First-principles data

GGA-PBEsol run on ZnYPS, substitutional selenium impurity at the sulfur site (Se_{S}) in a sheet, 1 out of 8 finished: ionisation energy = 6.22 eV
GGA-PBEsol run on cadmium zinc selenide (CdZn₂Se₃) in P31m, (10-10) slab, 18.4 Å thick film finished: ionisation energy = 5.58 eV
GGA-PBEsol run on titanium tin sulfide (TiSnS₄) in P2₁/c, (001) slab, 9.1 Å thick film finished: ionisation energy = 5.25 eV
GGA-PBEsol run on GeSiN₂O in Cc, (010) slab, 11.3 Å thick film finished: ionisation energy = 6.67 eV